Simulation summary

- Cs3GeTe3 in No. 15: r2SCAN+rVV10 ΔHf -1.01 eV atom⁻¹
- Ca2BiScO6 in P21/c, neutral Bi vacancy, Bi-rich: r²SCAN energy of formation 8.87 eV
- layered perovskite K2ZnF4: DD-r2SCANH with spin-orbit coupling Eg^dir − Eg (DD-r2SCANH) 1.24 eV
- Ca4Ti3O10 in Pbca: r2SCAN+U magnetic moment 0.00 Bohr magnetons per atom
- thallium vanadium oxide (Tl4V2O7) in No. 164: HSE calculated minimum direct energy gap 3.29 eV, calculated E_gap with SO coupling 3.02 eV
- calcium tantalum oxide (Ca3TaO6) in No. 148, (14-50) slab: r²SCAN surface energy σ 0.68 J/m2
- intermetallic Y2Co17 in No. 166, (10-11) slab: RPBE RPBE adsorption energy of H -0.54 eV, RPBE adsorption energy of S -2.364 eV, DFT-RPBE ΔΔE_ads(H − S) 1.82 eV
- Co14Pt in P42/mnm, (101) surface: r²SCAN WF 4.40 eV
- Y3VO6 in Cmc21, gap: HSE06, wavelength: 589, thickness: 500: r2SCAN+U with independent particles and HSE06's gap, where absorption reaches 1 per μm photon energy at α = 1 × 10⁴ cm⁻¹ 3.13 eV
- intermetallic LaPd4In2 in No. 139: r²SCAN shear modulus of elasticity 33 GPa, Young's modulus (Y) 89 GPa
- Cu3VTe2Se2 in Cmm2: r²SCAN ΔHf -0.44 eV atom⁻¹
- MnB2O4 in P21/c, gap: HSE06, wavelength: 589, thickness: 500: an independent-particle absorption spectrum (r2SCAN+U, shifted to HSE06's gap) calculated optical absorption edge minus bandgap 0.24 eV, refractive index at a wavelength of 589 nm 1.77, birefringence at a wavelength of 589 nm 0.021
- yttrium gallium sulfide (Y6GaS4) in No. 63, (013) slab: r2SCAN+rVV10 surface energy σ 1.22 J/m2
- La4Sb3O4 in No. 139, (101) slab: r2SCAN+rVV10 WF 3.18 eV
- Sr2SiS4 in No. 11: r²SCAN V/N 24.6 Å³/atom
- potassium hafnium fluoride (K2HfF6) in No. 15: r2SCAN+rVV10 ΔHf -3.76 eV atom⁻¹
- Cd2Sn2SbAs3 in C2, Ti on Sn's site: the study of a defect (r2SCAN+rVV10, against HSE06's band edges) defect formation energy E_f (EF at midgap, most favorable chemical potentials) 1.40 eV, mid-gap defect formation energy minimised over sites and allowed chemical potentials 1.40 eV
- intermetallic Rh3AuZn4 in No. 47: RPBE RPBE adsorption energy of H -0.49 eV, E_ads of OH (RPBE) 0.38 eV
- IrSb7Te16F48 in No. 1: r2SCAN+rVV10 calculated band-gap energy 0.30 eV
- ZnAlSbTe in Pmn21: r2SCAN+rVV10 shear modulus of elasticity 28 GPa, Young's modulus (Y) 72 GPa
- barium calcium molybdenum oxide (Ba5CaMo4O18) in No. 5: HSE ΔHf -2.54 eV atom⁻¹
- dysprosium thulium sulfide (Dy2Tm3S6) in No. 12: r²SCAN (remark: 4f moments left out) magnetic moment 0.00 Bohr magnetons per atom
- BiTa2O6F in No. 74: HSE calculated minimum direct energy gap 3.82 eV, calculated E_gap with SO coupling 3.31 eV
- MgZn7O8 in P3m1: r²SCAN calculated density 5.36 g cm⁻³, E_hull (compound itself excluded from the hull) 12 meV atom⁻¹, cohesive energy 3.96 eV atom⁻¹